crystal, symmetry, method, largest long-lived d-shell local moment in the paramagnetic state [μ_B], largest instantaneous d-electron local moment [μ_B], m*/m_band
Cu3CrTe2Se2, Cmm2, PBEsol+DMFT, 1.657, 2.528, 2.739